Computed values

dissociation step *RhCl(PF3) → *RhCl + *PF3 on the (111) facet of Rh | harmonic transition-state theory on r2SCAN+rVV10//rev-vdW-DF2 (remark: the same calculation in rev-vdW-DF2 missed its lab check on barriers; the slab's lower magnetic state isn't used) | log10 of the forward rate constant in s⁻¹ at 200 °C: 7.6 | log10 of the forward rate constant in s⁻¹ at 300 °C: 8.6 | log10 of the forward rate constant in s⁻¹ at 400 °C: 9.2 | log10 of the reverse rate constant in s⁻¹ at 300 °C, per site at unit coverages: 10.7
pristine Ru(0001), reaction EtSH → C2H5S* + H* (by C-H scission; EtSH = ethanethiol), 1.01 nm² of surface per supercell | RPBE//r2SCAN+rVV10 (remark: r2SCAN+rVV10 missed its lab check on barriers; a lower path may exist) | ETS − EIS, with the adsorbed state as initial state (IS): 0.85 eV | ETS relative to the separated reactants: 0.15 eV
Lu4B3C4 (P-1, no. 2), structure optimized with r2SCAN, axes chosen so that c > b > a | r2SCAN with spin–orbit coupling | average Fermi velocity: 6.28 ×10⁵ m/s
the aqueous cleavage of the Ge-H bond of Ge(SiH3)F2-H (a cluster model of SiGe) by F⁻, 3 further explicit waters, etchant at 1 mol/L, an alternative to the lowest path found, associative path | PBE0-D3(BJ)/SMD//B3LYP-D4 (remark: this method missed its lab check; rough, as a constrained structure stands in for a saddle; ωB97M-V's barriers for Ge and SiGe are far above those from measured etch rates) | overall free-energy barrier ΔG‡ (25 °C, largest climb from the reactants or any earlier minimum): 134.2 kJ/mol
c-In2O3, Cu(i) defect, charge state +1, free-carrier scattering neglected, defect concentration 1 × 10²⁰ cm⁻³ | r2SCAN + T-matrix and Boltzmann transport (remark: this method missed its lab check on dopants that give free carriers; the defect's scattering is probably a little low; rough, as an atom is too loosely held to be harmonic) | defect contribution to the mean phonon scattering rate at 0.5 THz: 0.80 ns⁻¹ | defect contribution to the mean phonon scattering rate at 1 THz: 48 ns⁻¹ | defect contribution to the mean phonon scattering rate at 1.5 THz: 270 ns⁻¹ | defect contribution to the mean phonon scattering rate at 2 THz: 66 ns⁻¹ | defect contribution to the mean phonon scattering rate at 3 THz: 80 ns⁻¹ | defect contribution to the mean phonon scattering rate at 4 THz: 74 ns⁻¹
elementary step cyclo[C(CH2CH3)CHCH(O)CHCHCH]* + O* -> cyclo[C(CHCH3)CHCH(O)CHCHCH]* + OH* on the Mo(111) surface | r2SCAN+rVV10//rev-vdW-DF2 (remark: the same calculation in rev-vdW-DF2 missed its lab check) | E_act vs. separately adsorbed reactants: 0.76 eV
aqueous cleavage of the Si-O bond of Si(OH)-O at a corner of the prism Si6O9, on the edge between its two triangles, whose other corners bear H (a cluster model of SiO2) by water, microsolvated by 3 additional waters, in pure water, associative channel | LC-ωPBE-D3(BJ)/SMD//B3LYP-D4 (remark: this method missed its lab check; in ωB97M-V/SMD it lies below a neighboring minimum, so is no barrier from that side) | relative Gibbs energy of TS2 (2 H transfers, 25 °C, separated reactants = 0): 71.4 kJ/mol
reaction Al(CH2CHCH2)(N(CH3)2)2* → Al(CH2CHCH2)(N(CH3)2)* + N(CH3)2* on Al/Co-terminated CoAl(110) | harmonic transition-state theory on rev-vdW-DF2 (remark: this method missed its lab check on barriers) | log10 of the reverse rate constant in s⁻¹ at 300 °C, per site at unit coverages: 9.7 | log₁₀ of the surface reaction probability per collision from the gas phase at 300 °C: 0.0
aqueous cleavage of the Si-F bond of Si(OSiH3)(OH)2-F (a cluster model of fluorinated SiO2) by acid hydrolysis with H3O⁺, associative pathway, 3 additional explicit waters, etchant concentration 1 mol/L | ωB97M-V/C-PCM//B3LYP-D4 (remark: this method missed its lab check; probably too high, as the hydronium must stay beside the bond) | overall free-energy barrier ΔG‡ (25 °C, largest climb from the reactants or any earlier minimum): 114.0 kJ/mol | lg(k/s⁻¹) per bond from Eyring theory at 25 °C and c(etchant) = 1 mol/L: -7.2
(111)-oriented polar orthorhombic Hf0.5Zr0.5O2 (space group Pca2_1) between short-circuited (0001)-oriented ruthenium electrodes, 6 cation planes thick, ordered alloy, hcp Ru strained to fit the film, abrupt single-domain model, polarization counted from cubic fluorite, with Nb in place of all the outermost cations and 1/2 O added for each outermost cation at its top interface, polarized away from the top interface | r2SCAN+rVV10 (remark: not checked against measurements) | E⊥ in the film (normal to the film plane, negative if opposing P): 4.4 MV/cm
Sb on In's site beside a vacancy of Se in free-standing monolayer InSe | r2SCAN+rVV10 (remark: not checked against measurements) | binding energy of the complex (neutral pair from neutral constituents, > 0 is attractive): 1.25 eV
A-type La2O3, Zr(La) defect, net magnetization 1 μB (q = 0), 0 μB (q = -1) | r2SCAN meta-GGA (remark: from an extrapolated curve; such values missed their lab check) | energy released on relaxing charge state -1 from the equilibrium geometry of charge state 0 to its own: 0.56 eV | Huang–Rhys factor S for relaxation in charge state -1 from the geometry of charge state 0: 16